Relaxed structures from a DFT study of the reaction NH3 → NH2* + H* (dissociative adsorption) on bare Cu(110)

They can include metastable forms and reference structures, such as a clean host or a free molecule. Learned potentials proposed many of the starting structures, and made any amorphous part.

A slab (Cu72H3N), relaxed in r2SCAN+rVV10 with the first 24 atoms held:
76
Lattice="10.07 0 0 0 10.6809 0 0 0 22.5" pbc="T T F"
Cu 1.259 1.78 6
Cu 3.776 1.78 6
Cu 6.294 1.78 6
Cu 8.811 1.78 6
Cu 1.259 5.34 6
Cu 3.776 5.34 6
Cu 6.294 5.34 6
Cu 8.811 5.34 6
Cu 1.259 8.901 6
Cu 3.776 8.901 6
Cu 6.294 8.901 6
Cu 8.811 8.901 6
Cu 0 0 7.259
Cu 2.518 0 7.259
Cu 5.035 0 7.259
Cu 7.552 0 7.259
Cu 0 3.56 7.259
Cu 2.518 3.56 7.259
Cu 5.035 3.56 7.259
Cu 7.552 3.56 7.259
Cu 0 7.121 7.259
Cu 2.518 7.121 7.259
Cu 5.035 7.121 7.259
Cu 7.552 7.121 7.259
Cu 1.258 1.781 8.521
Cu 3.776 1.779 8.522
Cu 6.293 1.78 8.521
Cu 8.81 1.78 8.521
Cu 1.262 5.344 8.519
Cu 3.772 5.344 8.52
Cu 6.293 5.341 8.524
Cu 8.811 5.34 8.523
Cu 1.261 8.898 8.52
Cu 3.774 8.898 8.52
Cu 6.294 8.901 8.523
Cu 8.811 8.901 8.523
Cu 2.518 0.001 9.763
Cu 5.034 0.002 9.764
Cu 7.551 0.003 9.766
Cu 10.069 0.002 9.764
Cu 2.516 3.559 9.763
Cu 5.035 3.559 9.764
Cu 7.553 3.557 9.766
Cu 10.068 3.558 9.764
Cu 0.002 7.121 9.759
Cu 2.515 7.12 9.827
Cu 5.033 7.121 9.76
Cu 7.551 7.12 9.766
Cu 1.255 1.78 11.081
Cu 3.778 1.781 11.082
Cu 6.293 1.78 11.087
Cu 8.81 1.78 11.086
Cu 1.256 5.34 11.077
Cu 3.776 5.34 11.079
Cu 6.297 5.331 11.082
Cu 8.807 5.331 11.082
Cu 1.258 8.901 11.079
Cu 3.776 8.901 11.079
Cu 6.296 8.911 11.082
Cu 8.807 8.91 11.082
Cu 2.517 0.006 12.212
Cu 7.551 0.004 12.225
Cu 0.001 3.561 12.219
Cu 2.516 3.555 12.212
Cu 5.031 3.562 12.22
Cu 7.551 3.555 12.225
Cu 5.066 7.121 12.186
Cu 7.552 7.121 12.222
Cu 10.038 7.121 12.183
Cu 0.002 10.68 12.22
Cu 5.031 10.679 12.22
Cu 2.516 7.119 12.314
N 2.548 7.108 14.351
H 3.074 6.31 14.693
H 1.614 7.057 14.746
H 2.989 7.953 14.703

A slab (Cu72H3N), relaxed in r2SCAN+rVV10 with the first 24 atoms held:
76
Lattice="10.07 0 0 0 10.6809 0 0 0 22.5" pbc="T T F"
Cu 1.259 1.78 6
Cu 3.776 1.78 6
Cu 6.294 1.78 6
Cu 8.811 1.78 6
Cu 1.259 5.34 6
Cu 3.776 5.34 6
Cu 6.294 5.34 6
Cu 8.811 5.34 6
Cu 1.259 8.901 6
Cu 3.776 8.901 6
Cu 6.294 8.901 6
Cu 8.811 8.901 6
Cu 0 0 7.259
Cu 2.518 0 7.259
Cu 5.035 0 7.259
Cu 7.552 0 7.259
Cu 0 3.56 7.259
Cu 2.518 3.56 7.259
Cu 5.035 3.56 7.259
Cu 7.552 3.56 7.259
Cu 0 7.121 7.259
Cu 2.518 7.121 7.259
Cu 5.035 7.121 7.259
Cu 7.552 7.121 7.259
Cu 1.258 1.78 8.518
Cu 3.777 1.78 8.519
Cu 6.294 1.78 8.518
Cu 8.811 1.78 8.518
Cu 1.262 5.344 8.516
Cu 3.773 5.344 8.517
Cu 6.293 5.341 8.521
Cu 8.811 5.34 8.52
Cu 1.261 8.897 8.517
Cu 3.773 8.898 8.517
Cu 6.294 8.901 8.521
Cu 8.811 8.901 8.52
Cu 0 0.001 9.756
Cu 2.517 0.001 9.754
Cu 5.035 0.001 9.756
Cu 7.553 0.003 9.759
Cu -0.001 3.559 9.756
Cu 2.517 3.56 9.755
Cu 5.036 3.558 9.756
Cu 7.553 3.557 9.758
Cu 0.001 7.121 9.751
Cu 2.517 7.12 9.819
Cu 5.033 7.121 9.752
Cu 7.552 7.12 9.758
Cu 1.256 1.78 11.069
Cu 3.779 1.78 11.07
Cu 6.294 1.779 11.075
Cu 8.811 1.779 11.074
Cu 1.258 5.339 11.067
Cu 3.778 5.338 11.068
Cu 6.298 5.33 11.072
Cu 8.807 5.331 11.071
Cu 1.258 8.901 11.069
Cu 3.777 8.902 11.069
Cu 6.298 8.911 11.071
Cu 8.808 8.91 11.071
Cu 2.518 0.007 12.2
Cu 7.553 0.004 12.213
Cu 0.003 3.561 12.206
Cu 2.517 3.553 12.199
Cu 5.032 3.56 12.208
Cu 7.553 3.553 12.212
Cu 5.068 7.12 12.173
Cu 7.554 7.121 12.21
Cu 10.04 7.119 12.173
Cu 0.003 10.679 12.207
Cu 5.032 10.68 12.208
Cu 2.517 7.118 12.301
N 2.576 7.124 14.336
H 3.122 6.338 14.676
H 1.651 7.061 14.748
H 3.01 7.977 14.671

A slab (Cu72H3N), relaxed in r2SCAN+rVV10 with the first 24 atoms held:
76
Lattice="10.07 0 0 0 10.6809 0 0 0 22.5" pbc="T T F"
Cu 1.259 1.78 6
Cu 3.776 1.78 6
Cu 6.294 1.78 6
Cu 8.811 1.78 6
Cu 1.259 5.34 6
Cu 3.776 5.34 6
Cu 6.294 5.34 6
Cu 8.811 5.34 6
Cu 1.259 8.901 6
Cu 3.776 8.901 6
Cu 6.294 8.901 6
Cu 8.811 8.901 6
Cu 0 0 7.259
Cu 2.518 0 7.259
Cu 5.035 0 7.259
Cu 7.552 0 7.259
Cu 0 3.56 7.259
Cu 2.518 3.56 7.259
Cu 5.035 3.56 7.259
Cu 7.552 3.56 7.259
Cu 0 7.121 7.259
Cu 2.518 7.121 7.259
Cu 5.035 7.121 7.259
Cu 7.552 7.121 7.259
Cu 1.259 1.782 8.516
Cu 3.777 1.782 8.514
Cu 6.294 1.78 8.522
Cu 8.811 1.782 8.514
Cu 1.259 5.346 8.517
Cu 3.776 5.343 8.509
Cu 6.294 5.341 8.519
Cu 8.811 5.343 8.509
Cu 1.259 8.892 8.515
Cu 3.776 8.896 8.514
Cu 6.294 8.902 8.522
Cu 8.811 8.896 8.514
Cu 5.035 0.001 9.758
Cu 7.552 0.001 9.758
Cu 2.522 3.56 9.772
Cu 5.034 3.562 9.762
Cu 7.554 3.562 9.762
Cu 10.065 3.56 9.772
Cu 2.527 7.122 9.802
Cu 5.035 7.12 9.762
Cu 7.551 7.12 9.762
Cu 10.06 7.122 9.802
Cu 2.526 10.678 9.756
Cu 10.061 10.678 9.756
Cu 1.258 1.765 11.045
Cu 1.258 5.348 11.02
Cu 1.258 8.905 11.041
Cu 3.772 1.794 11.075
Cu 6.293 1.781 11.075
Cu 8.815 1.794 11.075
Cu 3.768 5.339 11.07
Cu 6.293 5.335 11.066
Cu 8.819 5.34 11.07
Cu 3.776 8.891 11.072
Cu 6.293 8.907 11.074
Cu 8.811 8.891 11.072
Cu 5.031 0.004 12.204
Cu 7.555 0.004 12.204
Cu 5.026 3.562 12.202
Cu 7.561 3.562 12.202
Cu 5.041 7.117 12.198
Cu 7.546 7.117 12.198
Cu 2.519 10.68 12.193
Cu 10.067 10.68 12.193
Cu 0.031 3.561 12.267
Cu 2.486 3.561 12.267
Cu 2.545 7.128 12.328
Cu 10.042 7.128 12.328
H 1.258 3.72 13.342
N 1.258 7.021 13.764
H 1.258 6.147 14.278
H 1.258 7.788 14.426

A slab (Cu72H3N), relaxed in r2SCAN+rVV10 with the first 24 atoms held:
76
Lattice="10.07 0 0 0 10.6809 0 0 0 22.5" pbc="T T F"
Cu 1.259 1.78 6
Cu 3.776 1.78 6
Cu 6.294 1.78 6
Cu 8.811 1.78 6
Cu 1.259 5.34 6
Cu 3.776 5.34 6
Cu 6.294 5.34 6
Cu 8.811 5.34 6
Cu 1.259 8.901 6
Cu 3.776 8.901 6
Cu 6.294 8.901 6
Cu 8.811 8.901 6
Cu 0 0 7.259
Cu 2.518 0 7.259
Cu 5.035 0 7.259
Cu 7.552 0 7.259
Cu 0 3.56 7.259
Cu 2.518 3.56 7.259
Cu 5.035 3.56 7.259
Cu 7.552 3.56 7.259
Cu 0 7.121 7.259
Cu 2.518 7.121 7.259
Cu 5.035 7.121 7.259
Cu 7.552 7.121 7.259
Cu 1.259 1.795 8.515
Cu 3.774 1.791 8.514
Cu 6.294 1.777 8.519
Cu 8.814 1.791 8.514
Cu 3.775 5.335 8.514
Cu 6.294 5.336 8.52
Cu 8.812 5.334 8.514
Cu 1.259 8.899 8.512
Cu 3.778 8.899 8.514
Cu 6.294 8.895 8.523
Cu 8.81 8.899 8.514
Cu 1.259 5.332 8.551
Cu 2.527 0.005 9.749
Cu 10.062 0.005 9.749
Cu 0 3.569 9.822
Cu 2.519 3.57 9.822
Cu 5.035 3.556 9.764
Cu 7.553 3.556 9.764
Cu 2.524 7.119 9.757
Cu 5.033 7.113 9.764
Cu 7.556 7.113 9.764
Cu 10.065 7.119 9.757
Cu 5.036 10.677 9.755
Cu 7.553 10.677 9.755
Cu 1.26 1.76 11.034
Cu 1.259 8.92 11.033
Cu 3.777 1.774 11.066
Cu 6.294 1.764 11.067
Cu 8.812 1.774 11.066
Cu 1.259 5.34 11.129
Cu 3.778 5.324 11.077
Cu 6.295 5.34 11.076
Cu 8.811 5.323 11.078
Cu 3.778 8.892 11.071
Cu 6.295 8.905 11.071
Cu 8.811 8.892 11.071
Cu 5.045 3.543 12.199
Cu 7.545 3.543 12.199
Cu 5.036 7.125 12.203
Cu 7.553 7.125 12.203
Cu 2.528 7.151 12.232
Cu 10.061 7.151 12.232
Cu 0 10.665 12.197
Cu 2.52 10.663 12.197
Cu 5.034 10.675 12.209
Cu 7.555 10.676 12.209
Cu 2.555 3.502 12.35
Cu 10.034 3.499 12.351
H 1.259 6.225 12.8
N 1.26 3.495 13.786
H 1.262 2.672 14.377
H 1.259 4.318 14.379

A slab (Cu72H3N), relaxed in r2SCAN+rVV10 with the first 24 atoms held:
76
Lattice="10.07 0 0 0 10.6809 0 0 0 22.5" pbc="T T F"
Cu 1.259 1.78 6
Cu 3.776 1.78 6
Cu 6.294 1.78 6
Cu 8.811 1.78 6
Cu 1.259 5.34 6
Cu 3.776 5.34 6
Cu 6.294 5.34 6
Cu 8.811 5.34 6
Cu 1.259 8.901 6
Cu 3.776 8.901 6
Cu 6.294 8.901 6
Cu 8.811 8.901 6
Cu 0 0 7.259
Cu 2.518 0 7.259
Cu 5.035 0 7.259
Cu 7.552 0 7.259
Cu 0 3.56 7.259
Cu 2.518 3.56 7.259
Cu 5.035 3.56 7.259
Cu 7.552 3.56 7.259
Cu 0 7.121 7.259
Cu 2.518 7.121 7.259
Cu 5.035 7.121 7.259
Cu 7.552 7.121 7.259
Cu 1.26 1.777 8.514
Cu 3.777 1.779 8.514
Cu 6.293 1.776 8.522
Cu 8.81 1.779 8.514
Cu 6.294 5.341 8.512
Cu 8.815 5.347 8.521
Cu 1.258 5.35 8.513
Cu 3.773 5.357 8.515
Cu 1.26 8.899 8.55
Cu 3.775 8.889 8.515
Cu 6.294 8.893 8.515
Cu 8.812 8.9 8.518
Cu 2.517 3.565 9.748
Cu 5.039 3.557 9.751
Cu 7.552 3.556 9.755
Cu 10.064 3.564 9.752
Cu 0.004 7.132 9.778
Cu 2.508 7.13 9.823
Cu 5.042 7.115 9.804
Cu 7.552 7.115 9.76
Cu 2.516 10.679 9.759
Cu 5.037 10.676 9.758
Cu 7.555 10.677 9.761
Cu 10.067 10.679 9.763
Cu 1.253 1.799 11.042
Cu 3.78 5.321 11.033
Cu 3.786 8.902 11.039
Cu 3.772 1.774 11.067
Cu 6.299 1.783 11.066
Cu 8.817 1.772 11.08
Cu 1.26 5.335 11.064
Cu 6.287 5.34 11.072
Cu 8.803 5.32 11.062
Cu 6.291 8.891 11.073
Cu 8.804 8.898 11.067
Cu 1.264 8.879 11.165
Cu 0 0.019 12.242
Cu 2.524 0.032 12.229
Cu 5.036 0.011 12.192
Cu 7.553 0.003 12.203
Cu 2.519 3.548 12.196
Cu 5.034 3.547 12.198
Cu -0.001 3.554 12.208
Cu 7.549 3.555 12.21
Cu 7.554 7.108 12.196
Cu 10.047 7.068 12.212
Cu 5.061 7.114 12.331
Cu 2.497 7.044 12.35
H 1.277 9.733 12.8
N 3.788 7.126 13.784
H 3.821 6.325 14.404
H 3.766 7.966 14.351

A slab (Cu72H3N), relaxed in r2SCAN+rVV10 with the first 24 atoms held:
76
Lattice="10.07 0 0 0 10.6809 0 0 0 22.5" pbc="T T F"
Cu 1.259 1.78 6
Cu 3.776 1.78 6
Cu 6.294 1.78 6
Cu 8.811 1.78 6
Cu 1.259 5.34 6
Cu 3.776 5.34 6
Cu 6.294 5.34 6
Cu 8.811 5.34 6
Cu 1.259 8.901 6
Cu 3.776 8.901 6
Cu 6.294 8.901 6
Cu 8.811 8.901 6
Cu 0 0 7.259
Cu 2.518 0 7.259
Cu 5.035 0 7.259
Cu 7.552 0 7.259
Cu 0 3.56 7.259
Cu 2.518 3.56 7.259
Cu 5.035 3.56 7.259
Cu 7.552 3.56 7.259
Cu 0 7.121 7.259
Cu 2.518 7.121 7.259
Cu 5.035 7.121 7.259
Cu 7.552 7.121 7.259
Cu 1.259 1.778 8.514
Cu 3.776 1.778 8.517
Cu 6.294 1.778 8.515
Cu 8.811 1.78 8.522
Cu 1.258 5.345 8.514
Cu 3.776 5.349 8.515
Cu 6.294 5.345 8.514
Cu 8.811 5.339 8.522
Cu 1.258 8.898 8.51
Cu 3.776 8.895 8.517
Cu 6.294 8.898 8.51
Cu 8.811 8.9 8.519
Cu 2.513 0.001 9.773
Cu 5.04 0.001 9.773
Cu -0.001 3.559 9.758
Cu 2.509 3.563 9.756
Cu 5.044 3.563 9.757
Cu 7.553 3.559 9.759
Cu -0.001 7.122 9.763
Cu 2.508 7.12 9.802
Cu 5.044 7.12 9.803
Cu 7.553 7.122 9.763
Cu 0.002 10.679 9.763
Cu 7.551 10.679 9.763
Cu 3.776 1.795 11.046
Cu 3.776 5.336 11.04
Cu 3.776 8.894 11.022
Cu 1.263 1.766 11.076
Cu 6.29 1.766 11.076
Cu 8.811 1.78 11.076
Cu 1.259 5.35 11.072
Cu 6.294 5.35 11.072
Cu 8.811 5.334 11.074
Cu 1.267 8.902 11.07
Cu 6.286 8.902 11.07
Cu 8.811 8.906 11.067
Cu 0.003 3.556 12.205
Cu 2.515 3.562 12.193
Cu 5.038 3.562 12.194
Cu 7.549 3.556 12.205
Cu 7.559 7.123 12.198
Cu 10.064 7.123 12.197
Cu 0.009 10.679 12.203
Cu 7.544 10.679 12.203
Cu 2.549 0 12.269
Cu 5.003 -0.001 12.269
Cu 2.49 7.115 12.329
Cu 5.063 7.114 12.328
H 3.776 10.539 13.346
N 3.777 7.222 13.764
H 3.777 8.095 14.281
H 3.776 6.453 14.423
